Calculated properties

We ran r²SCAN on AgBZr [#63] and found that its formation enthalpy is -0.55 eV/atom.
When IrSb₂Zr₆ [#189] is calculated with r²SCAN, the formation enthalpy is -0.79 eV/atom.
When InMg₂N₄V [#31] is calculated with r²SCAN, the formation enthalpy is -0.89 eV/atom.
When K₂SbScTe₄ [#10] is calculated with r2SCAN+rVV10, the formation enthalpy is -1.05 eV/atom.
When Ag₄Br₃Cl₂ [#15] is calculated with r2SCAN+rVV10, the formation enthalpy is -0.49 eV/atom.
When CrLa₅Pb₃ [#189] is calculated with r²SCAN, the formation enthalpy is -0.53 eV/atom.
We ran r²SCAN on B₂Co₅GaMg₂ [#127] and found that its formation enthalpy is -0.18 eV/atom.
We ran r2SCAN+rVV10 on Sr2GaAlTe5 [Cmc21] and found that its formation enthalpy is -1.11 eV/atom.